First-principles data

HfSc2Zn6Zr3 (I4mm); HSE06; average DOS within approximately ±0.4 eV of the Fermi level 0.492 states/eV per atom; excess enthalpy over a mechanical mixture of P4/mmm ScZr2Zn3 and P4/mmm ScHf2Zn3 -0.646 meV per atom
CdSb2Sn (I-42d), (110) face, film thickness 18.4 Å; HSE06; computed minimum direct band gap 0.755 eV
BaMg4In8 (C2/m); r²SCAN; average DOS within approximately ±0.4 eV of the Fermi level 0.371 states/eV per atom
AlPtTa (F-43m); PET-OMat-S (machine-learned potential); lowest optical phonon frequency at Γ (imaginary shown as negative) 179.7 cm^-1
BaSiF6 (barium hexafluorosilicate) (Fm-3m), (001) face, film thickness 12.8 Å; HISS+SOC; ionization potential 10.76 eV
hexagonal pentatitanium trisilicide, Ti-site Cd (Cd_Ti) (15-fold site), substitution level 1/20; MACE-MPA-0 (machine-learned potential); energy of substitution 1.79 eV
S4TeZr, nanosheet; r²SCAN; E_vac − E_CBM 4.79 eV
GaLa4Sb (C2/c), (100) face, film thickness 8.2 Å; r²SCAN+SOC; work function Φ 2.64 eV
V2Ru (P-3m1), neutral V vacancy (next to 8 V), 36-atom cell; HSE06 (remark: doubtful: the average over energy may be far from the value at the Fermi level itself, and can even change the other way); average DOS within approximately ±0.4 eV of the Fermi level 0.435 states/eV per atom
Ca2PtO4 (Pbam), (100) surface, 8.6 Å film; r²SCAN+rVV10; ionization potential 4.35 eV
BHfN4Zr4 (Cm); r²SCAN; average DOS within approximately ±0.4 eV of the Fermi level 0.261 states/eV per atom; excess enthalpy over a mechanical mixture of I4/m Hf5BN4 and I4/m Zr5BN4 0.564 meV per atom
Al9CoMoNb (P312), Al-site Ga (Ga_Al) (site 3 of 4), substitution level 1/27; r²SCAN+SOC; energy of substitution 0.40 eV
NiPt3W, thin (010)-oriented layer, ca. 14 Å thick, in the ordered crystal's own setting, outermost Pt sites occupied by Au; PBEsol; average nearest-neighbor distance 2.655 Å; distance between the outermost atomic planes 12.50 Å; shortest interatomic distance between a substituted site and the remainder of the film 2.738 Å
Si (silicon) (P21/m), (001) face, H-passivated thin film, t = 15.7 Å; TASK; E_vac − E_CBM 3.56 eV
InSb, (110) film, about 8 Å thick, with N for the outermost Sb; PBEsol; work function Φ 4.32 eV
Sc2RuBi (P4/mmm); TM; average DOS within approximately ±0.4 eV of the Fermi level 0.383 states/eV per atom